Calculations on Bi₃TeSe₂ (P3̄m1) (+3% biaxial strain in the (0001) plane, other dimensions held) with PBE+D3(BJ) yield a strain-induced change in total energy of 16.22 meV per atom and a mean in-plane stress σ∥ (positive = tensile) of 2.799 GPa.
Calculations on SrCrO₄ (strontium chromate) (I4₁/amd) with DFT-PBEsol yield a formation energy from the elements of -2.5 eV per atom. In the lab, SrCrO4 (monoclinic, P21/c) shows a formation enthalpy of -1435 kJ/mol.